Calculated properties

Q: What does r²SCAN+rVV10 and r²SCAN give for Mo3Te2Se4 (space group P3m1)?
A: The mean electronic permittivity is 13.52.

Task: estimate the r²SCAN+rVV10 and r²SCAN result for AgZnGaSe3 (space group Cm).
Answer: mean electronic permittivity 7.48